Computed values

Q: What does r²SCAN give for Fe$_{2}$CaP$_{2}$ (No. 139) (remark: With all its spins parallel, the crystal lies 62 meV per spin above this order in r2SCAN, which is far less than in the model. So its spins don't follow the model, and none of these values can be relied on)?
A: The Curie Weiss temperature is -1380 K.